Simulation summary

With LDA, we obtain for SiGe7 [P-4m2] (-1% uniaxial strain along [110]) (remark: without LO-TO splitting) a maximum zone-center phonon frequency (no LO-TO splitting) of 396 1/cm. With MACE-MPA-0 (machine-learned potential), we obtain for monoclinic CuHg2InTe4 [Cm] (remark: without LO-TO splitting) a maximum zone-center phonon frequency (no LO-TO splitting) of 153 1/cm.